First-principles data

Crystal, Space group, Case, Functional, Calculated smallest direct gap [eV]
Zn2HgSeTe2, I-4m2, using the Cd2HgSeTe2 cell parameters, HSE06, 0.678